Computed values

Crystal, Symmetry, System, Theory, Result
half-Heusler LiMgBi, F-43m, -, "PBEsol's bands and phonons, by Fröhlich's formula", Fröhlich α (greater of the electron and hole values) 0.3
Ni4GaAl2Si, P4/mmm, -, r²SCAN, mass density 6.95 g/cm³; formation energy with respect to competing phases 49 meV/atom; crystal binding energy relative to isolated atoms 4.69 eV per atom; DOS(EF) 0.34 per eV per atom
NaMn2O4, R3m, -, GGA-PBE, maximum local moment m_max 3.03 μB; magnetic polarization J 0.28 T; abs(P(EF)) 100 %; energy change from FM to the most stable non-FM ordering -14.9 meV per magnetic atom
Lu4Ta2O11, C2/m, -, GGA-PBE, magnetic moment 0.00 Bohr magnetons per atom
RbOH·2H2O, P4mm, -, r2SCAN+rVV10, volume per atom 9.5 Å³ per atom
(C4H8O2)(Br2)2, P-1, -, r2SCAN+D4, mass density 2.18 g/cm³; formation energy with respect to competing phases 268 meV/atom
FeNiSi, P6_3/mmc, compare: mixture, LDA against the same mixture, ΔE_LDA vs. competing-phase mixture 60 meV/atom
VMo3, Fm-3m, -, r²SCAN, ΔHf -0.10 eV per atom